Computed values

formula, space group, case, functional, remark, "nearest-neighbour distance d_NN of Si (neighbour: F), charge 0 [Å]", "Δr(Si) from the lattice site, q = 0 [Å]", "nearest-neighbour distance d_NN of Si (neighbour: Y), charge -1 [Å]", "Δr(Si) from the lattice site, q = -1 [Å]", "nearest-neighbour distance d_NN of Si (neighbour: Y), charge -2 [Å]", "Δr(Si) from the lattice site, q = -2 [Å]"
orthorhombic YF3, Pnma, "Si on F's site, on the 4c site with 3 Y + 8 F neighbours at a mean 2.63 Å", r²SCAN, this charge state isn't settled, 2.00, 0.53, 2.58, 0.24, 2.66, 1.06